Computed values

ωB97X-D3(BJ) predicts that gaseous Hf(NH2)2⁻ (doublet, anion of: diamidohafnium) (remark: more diffuse functions might bind the anion more) has a Hf–N distance (center to ligand) of 2.073 Å and a bond angle ∠(N–Hf–N) of 137 °.

r2SCAN+rVV10 gives the etch step (*Si)3Si(CH3) + H2O(g) → (*Si)3Si(OH) + CH4(g) (H2O replacing CH3) on Si(111), with one CH3 on each top Si atom (1.15 nm² surface cell) a d_Si-O (new bond, product) of 1.69 Å.

HSE06 predicts that Co substituting for Hf (CoHf) in monoclinic hafnium oxide [P2_1/c] (charge +2, spin 3/2, about C1 symmetry, nucleus: Co with 6 O at 1.84 to 1.97 Å, part of the defect and with the most spin) (remark: not checked against measurements; a lower, rearranged state exists; the ground state is unsure) has a cobalt-59 electric quadrupole coupling constant eQV_zz/h of -151 MHz and a η of 0.09.

rev-vdW-DF2 predicts that 5-layer WS2 with AbA BaB AcA CbC BcB stacking (site letters run upward through the stack, cations lowercase and anions uppercase) (remark: not checked against measurements) has an energy of the valence band top measured from the vacuum level above of -5.407 eV and a conduction band edge with respect to the vacuum level above the slab of -4.368 eV.

a mean-field microkinetic model on RPBE//rev-vdW-DF2 (worse than guessing on published processes) gives thermal ALD of Ru on Ru(0001) from Ru(dmbd)(CO)3, then H2O (doses: 10 Pa for 2 s then 100 Pa for 10 s, with 5 s purges, dmbd: 2,3-dimethylbutadiene) (remark: this model missed its lab check; the model has no sink for the precursor's carbon, so any that stays limits growth; no growth of Ru, with solid C favoured; that may be false, as this functional puts deposition too far uphill) a net per-cycle Ru growth at 100 °C of 0.00 atoms/nm², a net per-cycle Ru growth at 200 °C of 0.00 atoms/nm² and a net per-cycle Ru growth at 300 °C of 0.10 atoms/nm².

r²SCAN predicts that an O atom (bonded to 1 In and 3 Zn; 3.31 Å from the defect) at an O vacancy (charge 0; the missing O was bonded to 3 In; nearest metals In at 1.7 Å, In at 1.9 Å, In at 2.0 Å, Zn at 3.1 Å and Zn at 3.4 Å) in a-InGaZnO4 (low density, 4.75 g/cc) (remark: not checked against measurements; a learned potential made the glass; with the core hole its sign may differ) has an initial-state oxygen 1s core-electron binding energy minus its mean value in the film without defects of 0.40 eV and an O 1s BE shift (initial state only, same atom, defective minus pristine) of 0.00 eV.

r2SCAN-D4//PBE0-D3(BJ) predicts that the gas-phase reaction Mo(NEt2)4 → MoH(NEt2)3 + EtN=CHMe (remark: not checked against measurements; the saddle lies below the separated products; the products need a change of spin) has an enthalpy of activation at 298 K (one step) of 83.1 kJ/mol.

r2SCAN-D4//ωB97X-D3(BJ) predicts that the gas-phase ion-pair formation e⁻ + GaMe(OiPr) → Ga(OiPr)⁺ + CH3⁻ + e⁻ (remark: not checked against measurements) has a 0 K thermochemical limit for the reaction of 9.65 eV.

r²SCAN gives an O atom (bonded to 2 In and 1 Ga at 1.83 to 2.20 Å) in a-In–Ga–Zn–O with cation ratio In:Ga:Zn = 2:2:1 (no defects, quench #6) (remark: such values missed their lab check; a learned potential made the glass) a ¹⁷O quadrupolar coupling constant C_Q of 3.83 MHz and a quadrupole asymmetry parameter η of 0.68.

r2SCAN ΔSCF on r2SCAN+rVV10 geometries gives an N atom (in C2H6N; bonded to 2 C, and to Al of the surface) of the adsorbed product of the step SiMe3(NMe2) → SiMe3* + NMe2* on clean Al(111) surface (θ = 0.91 nm⁻²) (remark: its lab check passed, but had no case like this; the product may have lower forms) a N 1s core-level binding energy relative to E_F (calibrated against one experimental peak) of 397.42 eV.

r2SCAN-D4//ωB97X-D3(BJ) predicts that the insertion channel of the gas-phase SiF2 + Zn(CH3)2 reaction leading to Zn(SiF2CH3)(CH3) has an enthalpy of reaction at 298 K of -183.5 kJ/mol.

HSE06-D3(BJ)//r2SCAN+rVV10 predicts that the reaction [C2H2N3]* + HfCp(NMe2)3 → NMe2* + [C2H2N3]Hf(C5H5)(NMe2)2 (HfCp(NMe2)3 = (cyclopentadienyl)tris(dimethylamido)hafnium) at a full inhibitor layer of 1,2,4-triazole (bound by triazole + OH* → C2H2N3* + H2O; 3.4 per nm²) on amorphous SiO2 with 4.1 OH per nm² (1.45 nm² cell) (remark: not checked against measurements; a higher saddle may lie on the way; an unconfirmed saddle; one patch of a glass that a learned potential made; the slab has a lower form) has an apparent barrier (transition state vs. separated reactants) of -0.49 eV and an energy barrier with respect to the adsorbed state of 0.41 eV.

r2SCAN+rVV10 on r2SCAN geometries predicts that an extra Al atom in organosilicate glass (SiCOH), CH2 bridge fraction 25% (0 charge state, average over supercells) (remark: not checked against measurements; the glass is a bond-switching model) has an effective migration barrier over 10 Å, measured from the lowest site of 2.34 eV.

CCSD(T)//PBE0-D3(BJ) predicts that the gas-phase reaction Al(iPr)3 → Al(iPr)2 + iPr (remark: not checked against measurements) has an enthalpy of bond dissociation at 298 K of 297.8 kJ/mol.

r2SCAN+rVV10 predicts that the reaction N-H* + Ru(EtCp)2 → N-Ru(EtCp)* + EtCpH (Ru(EtCp)2 = bis(ethylcyclopentadienyl)ruthenium) on AlN(0001) with 75% of the surface Al atoms bearing NH2 and 25% bearing NH3 (1.00 nm² supercell) (remark: this method missed its lab check on barriers; a lower path may exist; crowded by its periodic images; the polar slab has an unscreened field) has an energy barrier with respect to the adsorbed state of 3.57 eV.

PBEsol predicts that tetragonal (P42/nmc) ZrO2 with Sc on 6.25% of the cation sites and Nb on 6.25% of the cation sites (stress-free, one quasi-random Zr28Sc2Nb2O64 cell) (remark: the same calculation in r2SCAN+rVV10 missed its lab check) has an E − E_Pca2_1 of 27.9 meV per formula unit.

r2SCAN ΔSCF gives an In atom (neighbours O at 2.07, 2.08, 2.16, 2.41 and 2.61 Å; H at 1.92 Å; nearest metal Zn at 3.24 Å; 1.92 Å from the defect) at an O vacancy holding one H (charge +1; as H on metal; the missing O was bonded to 3 In; nearest metals In at 2.0 Å, In at 2.0 Å, In at 2.2 Å, Ga at 3.5 Å and Zn at 3.7 Å) in a-In–Ga–Zn–O with cation ratio In:Ga:Zn = 3:1:2 (remark: not checked against measurements; a learned potential made the glass; without the cell's charged background, about 0.2 eV higher per unit of positive charge) an E_B(In 3d) − ⟨E_B(In 3d, defect-free film)⟩ of 0.31 eV.

PBEsol predicts that Be/Ge co-substituted wurtzite GaN with cation-site fractions of 8.33% Be and 8.33% Ge (σ = 0, single SQS configuration, Ga40Be4Ge4N48) (remark: the same calculation in r2SCAN+rVV10 missed its lab check) has an ε_xx^∞ (x ⊥ c) of 5.82 and an ε_∞ parallel to c of 6.05.

scalar-relativistic ωB97M-V predicts that the P–Fe pair (neutral atoms, isolated) (lowest electronic state found, relative to the separated-atom limit) (remark: not checked against measurements) has an E_int at R = 0.5 Å of 784.0 eV, an E_int at R = 0.6 Å of 454.7 eV, an E_int at R = 0.7 Å of 272.0 eV, an E_int at R = 0.8 Å of 158.4 eV, an E_int at R = 0.9 Å of 92.88 eV and an E_int at R = 1 Å of 56.09 eV.

r²SCAN gives a free-standing 1.12 nm thick (111) film of RhAl (rhodium aluminide) [Pm-3m] (13-layer slab, Al-terminated on both sides) (remark: not checked against measurements) a per-atom excess energy E_exc vs. bulk (0 K, extra atoms vs. Al metal) of 0.243 eV per atom and a nominal-area surface energy γ (0 K, excess atoms at the chemical potential of bulk Al metal) of 1.65 J/m^2.

RPBE//r2SCAN+rVV10 predicts that the etch step *ZrF5 + HF(g) → *ZrF5-F + H (on 1 O) (HF splitting its H-F bond) on fluorinated monoclinic ZrO2(-111), with 18.0 F per nm² (1.33 nm² surface cell) (remark: not checked against measurements; the surface is metastable, as it has a lower form) has an E_ads of the reactant (negative if bound) of 0.01 eV.

r²SCAN gives a Zn atom (bonded to 4 O; 2.92 Å from the defect) at interstitial H (charge +1; as a hydroxyl; nearest metals Zn at 2.5 Å, In at 2.6 Å, Zn at 2.6 Å, Zn at 2.6 Å and Zn at 2.6 Å) in amorphous In-Zn oxide (In:Zn = 1:3) (remark: such values missed their lab check; a learned potential made the glass) a ⁶⁷Zn C_Q of 17.8 MHz and a quadrupole asymmetry parameter η of 0.66.

r2SCAN-D4//ωB97X-D3(BJ) predicts that the gas-phase dissociative electron attachment e⁻ + FeCpMe(CO) → FeCp(CO)⁻ + CH3 (remark: not checked against measurements) has a 0 K thermochemical limit for the reaction of 1.01 eV.

a collision-limit estimate on ωB97M(2)//PBE0-D3(BJ) with Lindemann falloff gives the gas-phase reaction CH2CCH2 → CH2CCH + H (remark: not checked against measurements) a decadic logarithm of the maximum rate coefficient in s⁻¹ at 300 °C in 100 Pa of N2 of -18.1.

r2SCAN+rVV10 predicts that gadolinium and scandium co-doped monoclinic ZrO2 (P21/c) on 3.12% and 3.12% of cation sites respectively, with 1.56% of O sites vacant for charge compensation (σ = 0, single SQS configuration, Zr30GdScO63) has a crystallographic density of 5.817 g/cm³ and an effective polar-mode frequency of 345 1/cm.

PBE0-D3(BJ)//ωB97X-D3(BJ) predicts that the gas-phase dissociative ionization e⁻ + CF3C≡CH → CF2CCH⁺ + F + 2 e⁻ (parent molecule: 3,3,3-trifluoropropyne) has a 0 K thermochemical limit for the reaction of 13.00 eV.

r²SCAN predicts that Ru at the Σ19 (116)[1-10] symmetric tilt grain boundary in bcc Mo (one solute atom per 0.61 nm²) (remark: not checked against measurements) has a surface binding energy of the solute relative to a substitutional site in bulk Mo, negative for binding, at the most stable site on either fracture surface of -1.15 eV.

LAK on r2SCAN geometries gives a Zn atom (neighbours O at 1.92, 1.96, 2.03 and 2.49 Å; nearest metal Ga at 2.82 Å; 1.78 Å from the defect) at an O vacancy (charge +1; the missing O was bonded to 1 In, 1 Ga and 2 Zn; nearest metals Ga at 1.6 Å, Zn at 1.8 Å, In at 2.6 Å, Zn at 2.8 Å and Ga at 3.4 Å) in a-In–Ga–Zn–O with cation ratio In:Ga:Zn = 1:3:2 (remark: not checked against measurements; a learned potential made the glass; the isotropic part lacks core polarization; this form is never the stable one in HSE06) an isotropic ⁶⁷Zn hyperfine coupling constant of 70.1 MHz, a ⁶⁷Zn hyperfine principal value (smallest in magnitude) of 63.9 MHz, an intermediate-magnitude principal value of the ⁶⁷Zn hyperfine tensor of 65.6 MHz and a ⁶⁷Zn hyperfine principal value (largest in magnitude) of 80.9 MHz.

B3LYP-D4/C-PCM with no outer waters gives the aqueous species Sn(C6H5O7)(H2O)⁻ (distorted seesaw, singlet, ligand bound by 1 alcohol O and 2 carboxyl O, protonated at carboxyl O; ligand, in any protonation state: citrate) a highest harmonic vibrational frequency of 3823 1/cm.

RPBE gives an O_3≡Si• defect near the SiO2/Si(001) interface (model 3) (3.6 Å into the amorphous SiO2 from interface 2, total charge 0, reaction: Si-H + HF → Si-F + H2) (remark: one path at one site in one model; more than one step, with one saddle converged; not checked against measurements) a transition-state energy relative to the isolated neutral passivated site and gas-phase HF of 1.52 eV.

r2SCAN+rVV10 predicts that Cl on Te's site in free-standing monolayer GaTe (remark: not checked against measurements) has an E^f[D^0] with Cl2 gas and solid Te as reservoirs of 0.23 eV.

r2SCAN+rVV10 gives Ca/Ta co-substituted wurtzite GaN with cation-site fractions of 8.33% Ca and 4.17% Ta (σ = 0, single SQS configuration, Ga42Ca4Ta2N48) (remark: the same calculation in HSE06 missed its lab check) a calculated band-gap energy (counting any defect levels) of 1.91 eV.